Simulation summary

compound & symmetry & case & theory & remark & result \\
\hline
Si & - & tellurium–oxygen complex (Te$_{Si}$–O$_{i}$), defect charge of 0 & r2SCAN & such values missed their lab check; one k-point can split like atoms by about 0.3 eV; the frozen core may make Si's shifts 10 to 20% too large & initial-state ΔE$_B$(Si 2p) w.r.t. perfect crystal (one atom at r = 3.8 Å from defect center, higher-valued of 2 site types at this r) 0.36 eV; initial-state Si 2p core-level binding-energy shift relative to the perfect crystal, averaged over 2 atoms 4.1 Å from the defect center 0.18 eV; initial-state Si 2p core-level binding-energy shift relative to the perfect crystal, averaged over 2 atoms 4.7 Å from the defect center 0.13 eV; Si 2p E$_B$(defective) − E$_B$(pristine) in the initial-state picture for an atom 4.8 Å from the defect centre -0.07 eV; Si 2p E$_B$(defective) − E$_B$(pristine) in the initial-state picture for an atom 5.1 Å from the defect centre 0.17 eV; Si 2p E$_B$(defective) − E$_B$(pristine) in the initial-state picture for an atom 5.2 Å from the defect centre 0.07 eV \\
β-Si3N4 & P63/m & interstitial Ag, charge -1 & r2SCAN & such values missed their lab check; the frozen core may make Si's shifts 10 to 20% too large & Si 2p E$_B$(defective) − E$_B$(pristine) in the initial-state picture for an atom 2.5 Å from the defect centre -0.58 eV; Si 2p E$_B$(defective) − E$_B$(pristine) in the initial-state picture for an atom 2.6 Å from the defect centre -0.24 eV; Si 2p E$_B$(defective) − E$_B$(pristine) in the initial-state picture for an atom 2.7 Å from the defect centre -0.25 eV; initial-state Si 2p core-level binding-energy shift relative to the perfect crystal (single atom 3.1 Å from the defect center, lower value of the 2 inequivalent sites at that distance) -0.40 eV; Si 2p BE(defective) − BE(pristine), initial state only, 2-atom mean for the higher-valued of 2 kinds of site at 3.1 Å from the defect centre -0.24 eV \\